## ThSe3 in P21/m
the learned potential PET-MAD results
signed distance above the hull of other stoichiometries by a machine-learned interatomic potential: 10 meV per atom
MLIP pressure at the DFT cell: 2.3 GPa